Simulation summary

OH-terminated α-cristobalite SiO2(101) with 4.9 OH nm⁻² as single silanols, reaction O-H* + AlMe2Cl → O-AlMe2* + HCl (first ligand exchange), slab area 1.63 nm² per cell; rev-vdW-DF2//r²SCAN+rVV10 (remark: r2SCAN+rVV10 missed its lab check on barriers); highest minimum-to-saddle barrier: 0.59 eV; transition state energy ETS referenced to the non-interacting reactants: -0.70 eV; reverse barrier, transition-state energy minus that of an intermediate: 0.49 eV; overall barrier Eb (biggest climb from any state to a downstream state, up to and including desorption): 0.60 eV